Calculated properties

crystal & case & functional & ballistic conductance per area (across the (001) plane) [×10¹⁵ S/m²] & ballistic conductance per area (across the (110) plane) [×10¹⁵ S/m²] & ballistic conductance per area (across the (111) plane) [×10¹⁵ S/m²] \\
\hline
metallic silver & after r2SCAN structural relaxation & r2SCAN+SOC & 0.855 & 0.907 & 0.865 \\